DFT results

| crystal | symmetry | system | theory | remark | result |
|---|---|---|---|---|---|
| AlIn2N3(010) surface | Imm2 | 10.2 Å film | HSE06@PBE | - | electron affinity 4.24 eV |
| B20 CoSi(001) surface | P2_13 | 8.8 Å film | DFT-PBE | doubtful: it includes the strain energy of another functional's geometry | specific surface energy 1.87 J/m² |